| Compound | Space group | Case | Functional | Result |
|---|---|---|---|---|
| Ag2CdSnSe3S | Cm | (111) surface | r2SCAN+rVV10 | surface energy 0.49 J/m² |
| Mg2Cu3Si | P63/mmc | temperature: 77 | PET-MAD, anharmonic (SCPH), on a structure that the potential relaxed and DFT didn't | lowest static frequency in the superlattice at 77 K by SCPH in a learned potential 65 cm⁻¹; static frequency of the softest mode that doubles the cell at 77 K by SCPH in a learned potential 65 cm⁻¹; static frequency of the lowest optical mode at Γ at 77 K by SCPH in a learned potential 100 cm⁻¹; anharmonicity σ, with zero-point motion, at 77 K by SCPH in a learned potential 0.14; volume at 77 K by SCPH in a learned potential 14.09 Å³ per atom; vibrational free energy at 77 K by SCPH in a learned potential 35.6 meV per atom |